First-principles data

We ran PBE on trigonal ZrSi₃C₂Ge₂ (space group P3m1) (pressure: 15 GPa) and found that its DOS within ~0.2 eV of E_F is 0.290 states/eV per atom. We ran HSE03 on a sheet of GeTe and found that its calculated energy gap is 0.74 eV.